RPBE run on Zn diffusion in bulk hcp Ru (remark: the same calculation in r2SCAN missed its lab check) finished: energy of the substitutional Zn above the most stable state of Zn there = 0.00 eV, energy of the pair of substitutional Zn and a vacancy on Ru sites above the most stable state of Zn there = 2.38 eV
PBE0-D3(BJ)//ωB97X-D3(BJ) run on initial complex formed between In(NH2)2F and NH3 in the gas phase before protolytic cleavage to In(NH2)3 and HF, singlet spin state (remark: not checked against measurements) finished: enthalpy at 298 K relative to the separated reactants = -88.1 kJ/mol
TASK on r2SCAN geometries run on S-doped AlN (P63mc, 2.78% of N sites substituted, 1.3×10²¹ cm⁻³), q = 0 dopants in a periodic supercell, undoped-host r2SCAN lattice parameters, site symmetry C_s, scalar-relativistic (remark: not checked against measurements) finished: share of the conduction band edge on S = 1.1 %, spin splitting of the conduction band edge (minority minus majority) = -0.123 eV
HSE06 hybrid DFT run on interstitial O near the interface of SiO2 on Si0.75Ge0.25(110) strained to Si, 0.3 Å into the Si0.75Ge0.25 from interface 1, 2 Si neighbours at charge 0, 2 Si at charge -2 (remark: one site in one model; shallow levels aren't counted) finished: stable charge across the gap of Si0.75Ge0.25 = 0.00 e
r2SCAN on r2SCAN+rVV10 geometries run on amorphous phase of MgAl2O4, one triplet O2 molecule (remark: not checked against measurements; a learned potential made the glass; the search can miss sites where the gas takes an electron or reacts; for the intact gas, which may also react with the glass; in some cells the gas is partly an ion, which semilocal DFT favours, or some of the gas's spin passes to the glass, or one of the path's saddles is unconfirmed, so the barrier may be too low, or a lower path may be missing, or what the saddle joins is unconfirmed, or another electronic state may be lower, or the top is approximate, as no saddle converged, or the gas reacts beyond the saddle, or the barrier is only a lower bound for its path) finished: barrier to permeation (highest point of the easiest path through the glass, relative to the free gas, median over 5 cells) = 3.48 eV, barrier to diffusion (highest point of the easiest path through the glass, relative to the lowest site, median over 5 cells) = 2.73 eV
HSE06 ΔSCF on r2SCAN+rVV10 geometries run on bare GaAs(110), N atom (bonded to 2 C and Hf, and to Ga of the surface) of intact adsorbed HfCp(NMe2)3, coverage 0.74 per nm² (remark: not checked against measurements) finished: core-level N 1s binding-energy shift (relative to N bonded to 2 C and Hf in gaseous HfCp(NMe2)3, a mean over 3 such atoms) = 0.64 eV
RPBE//r2SCAN+rVV10 run on initially bare 4H-SiC(11-20) after adsorption of 29.8 F per nm², removal of one surface atom as CF4(g), in-plane supercell area: 1.07 nm2 (remark: not checked against measurements; a rebuilt layer, which a real surface needn't reach; an upper bound; not fully relaxed) finished: removal energy (at the easiest site found, with any ligands taken from the surface) = 6.35 eV
RPBE//r2SCAN+rVV10 run on hydroxylated α-Al2O3(0001), with 5.1 terminal OH and 5.1 bridging OH per nm², reaction O-H* + InMe3 → O-InMe2* + CH4 (first ligand exchange), computational cell spanning 1.37 nm^2 (remark: not checked against measurements; includes a rearrangement after desorption) finished: desorption energy of the gaseous product = -0.56 eV
HSE06 hybrid DFT run on c-elemental silicon, Zn_Si–Cr_i complex, minimum-energy configuration at every charge state finished: relaxation volume (charge 0) = 9.8 Å³, slope of the formation energy with tensile biaxial strain in the (001) plane (charge 0, minimum over orientations) = -96 meV/%, slope of the formation energy with tensile biaxial strain in the (001) plane (charge 0, maximum over orientations) = -34 meV/%, slope of the formation energy with tensile strain under uniaxial stress along [110] (charge 0, minimum over orientations) = -57 meV/%, slope of the formation energy with tensile strain under uniaxial stress along [110] (charge 0, maximum over orientations) = 11 meV/%
rev-vdW-DF2 run on amorphous SiO2 with 4.1 OH/nm², band of the rock of CH2 bonded to C and Si (mixed with the rock of CH3 bonded to C; rock of CH2 bonded to two C; one mode per cell) at the reacting site before the step O-H* + O-Si(nPr)Cl2* → (O)2Si(nPr)Cl* + HCl (earlier: Si(nPr)Cl3 binds at O-H and loses Cl as HCl), slab model with a cell area of 1.5 nm² (remark: not checked against measurements; one small patch, and a learned potential made the glass) finished: infrared intensity (per cell, field normal to the surface) = 4.3 km/mol
HISS run on N dangling bond back-bonded to two Si with H added, near the interface of Si3N4 with the polar faces of GaN, 4.6 Å into amorphous Si3N4 from interface 2 (N face, (000-1), of GaN) (remark: one site in one model; a lower structure may be missing; not checked against measurements) finished: passivation reaction energy (negative if exothermic) exchanging atoms with H2 molecules (Fermi level at mid-gap of GaN) = -2.25 eV
LAK on r2SCAN geometries run on amorphous Ga-Zn oxide (Ga:Zn = 2:1), O atom (bonded to 2 Ga and 1 Zn; 3.01 Å from the defect) at an O vacancy with one H 2.6 Å away (charge -1; as H on metal; the missing O was bonded to 3 Ga; the metals nearest to the vacant site are Ga at 1.4 Å, Ga at 1.6 Å, Ga at 2.2 Å, Ga at 3.4 Å and Zn at 3.4 Å) (remark: such values missed their lab check; a learned potential made the glass; metals trap two of the electrons) finished: quadrupole coupling C_Q of ¹⁷O = 5.42 MHz
r2SCAN meta-GGA run on non-polar orthorhombic (Pbcn) HfO2 with La on 12.5% of the cation sites and compensating vacancies on 3.12% of the O sites, with the dopants filling adjacent cation planes in turn, normal to the polar phase's b axis, relaxed lattice, Hf28La4O62 simulation cell (remark: not checked against measurements) finished: shortest edge of the pseudocubic cell = 5.068 Å, middle edge of the pseudocubic cell = 5.205 Å, longest edge of the pseudocubic cell = 5.638 Å
r2SCAN meta-GGA run on F-decorated V_N near the interface between Al2O3 and GaN(0001), depth 0.9 Å in the GaN, N-polar (000-1) face against Al2O3, interface 2 (remark: one site in one model; not checked against measurements) finished: binding energy (positive if bound) relative to a free F atom (charge +2 before and after) = 6.48 eV, binding energy (positive if bound) relative to a free F atom (charge +1 before and after) = 4.09 eV, binding energy (positive if bound) relative to a free F atom (charge 0 before and after) = 5.18 eV, binding energy (positive if bound) relative to a free F atom (Fermi level at mid-gap of GaN) = 5.49 eV, binding energy (positive if bound) relative to a free F atom (Fermi level at the CBM of GaN) = 4.80 eV
r2SCAN with HSE06 band edges run on MgZnO2 in No. 26, point defect Ba_Mg, chemically ordered alloy, elemental reservoirs (Δμ_i = 0 for all species) (remark: not converged with the cell's size; not checked against measurements) finished: formation energy with Fermi level in mid gap = 1.62 eV, most stable charge with Fermi level in mid gap = 0.00 e
rev-vdW-DF2 run on In on Si's site in free-standing monolayer WSi2N4 (remark: an unsure charge correction; such values missed their lab check) finished: transition level above valence band (-1/-2) = 2.31 eV, transition level below conduction band (-1/-2) = -0.23 eV, transition level relative to the vacuum level (-1/-2) = -3.04 eV
GGA-PBEsol run on cobalt monosilicide (CoSi) in No. 198, randomly distributed O interstitials, concentration of 6.2 per 100 lattice sites, magnetic moments initialized parallel finished: density of states at the Fermi level = 0.34 states/(eV atom)
r2SCAN on r2SCAN+rVV10 geometries run on OH-terminated m-HfO2(-111) (terminal OH: 2.3 nm⁻², bridging OH: 2.3 nm⁻²), surface Hf atom (bonded to 6 O, and to O of the adsorbate; 1.8 Å below the adsorbate-free surface's top heavy atom; one of 2 alike) beside the adsorbed product of the step O-Hf(OtBu)3* + H2O → O-Hf(OH)(OtBu)2* + tBuOH (earlier: Hf(OtBu)4 binds at O-H and loses OtBu as tBuOH), at a coverage of 0.76/nm² (remark: the product may have lower forms) finished: Bader charge of Hf (ground state) = 2.67 e, Bader charge of Hf (with the core hole, counting its charge) = 2.81 e
r2SCAN meta-GGA run on In-Zn-O in the amorphous phase (In:Zn at. ratio 2:1), In atom (bonded to 6 O; 3.18 Å from the defect) at an O vacancy holding two H (charge 0; as two H on metals; the missing O was bonded to 4 In; nearest metals In at 1.9 Å, In at 2.1 Å, In at 2.4 Å, In at 2.6 Å and In at 3.4 Å) (remark: not checked against measurements; a learned potential made the glass; with the core hole its sign may differ) finished: initial-state In 1s binding-energy shift (relative to its element's mean in the defect-free film) = 0.12 eV, initial-state In 1s binding-energy shift (relative to the same atom without the defect) = -0.11 eV
HSE06 hybrid DFT run on wurtzite gallium mononitride, Mn_Ga–H_i complex, charge 0, spin 5/2, about C3v symmetry, nucleus: Ga with 4 N at 1.94 to 1.99 Å, 4.46 Å from the atom with the most spin (remark: the isotropic part lacks core polarization) finished: isotropic ⁶⁹Ga hyperfine coupling a = 16.5 MHz, axial ⁶⁹Ga hyperfine coupling b (A∥ = a + 2b) = 1.23 MHz
HSE06 on r2SCAN geometries run on amorphous In-Zn oxide (In:Zn = 5:1), In atom (neighbours O at 2.11, 2.12, 2.13, 2.24, 2.26 and 2.34 Å; nearest metal Zn at 2.94 Å; 2.69 Å from the defect) at interstitial H (charge +1; as a hydroxyl; nearest metals Zn at 2.5 Å, Zn at 2.5 Å, In at 2.7 Å, In at 2.7 Å and In at 2.8 Å) (remark: such values missed their lab check, which had only other elements; a learned potential made the glass) finished: quadrupole coupling C_Q of ¹¹⁵In = -163 MHz, field-gradient asymmetry η = 0.61
GGA-PBEsol run on Ag in Fm-3m, In migration by the vacancy mechanism, path: the lowest for long-range travel, on Ag's site, paired with a vacancy of Ag (remark: a rival form or path lies close; this method missed its lab check) finished: migration volume (positive if pressure raises the barrier) = 2.9 Å³, slope of the migration barrier with tensile biaxial strain in the (111) plane (minimum over orientations) = -29 meV/%, slope of the migration barrier with tensile biaxial strain in the (111) plane (maximum over orientations) = -18 meV/%, slope of the migration barrier with tensile strain under uniaxial stress along [100] (minimum over orientations) = -58 meV/%, slope of the migration barrier with tensile strain under uniaxial stress along [100] (maximum over orientations) = 25 meV/%
r2SCAN+rVV10//rev-vdW-DF2 run on the reaction CH3CH2I* → C2H5* + I* on Rh(111) precovered with 1.9 (EtCp) per nm², 1.57 nm² cell (remark: the same calculation in rev-vdW-DF2 missed its lab check on clean surfaces' barriers; any barrier to entering the layer is left out; the slab's lower magnetic state isn't used) finished: energy of the transition state relative to the gas-phase reactant = -0.88 eV
r2SCAN meta-GGA run on zinc-blende GaSb in F-43m, vacancy of Ga, net spin 1 μB at charge -2 and 0 μB at charge -3 (remark: depends on the cell's size; this method missed its lab check) finished: transition level above valence band (-2/-3) = 0.36 eV, transition level below conduction band (-2/-3) = 0.07 eV